First-principles data

Within GGA-PBE, neutral Se_S (next to 3 Mg and 1 Zn) in MgZn2S2Se (P3m1, trigonal) (24-atom supercell, referenced to the pure elements) is found to have a defect formation energy of 0.43 eV.
A 2D slab of PbBr2 (Pnma, orthorhombic) (2 monolayers) was studied in rev-vdW-DF2, where its cleavage energy equals 0.16 J/m².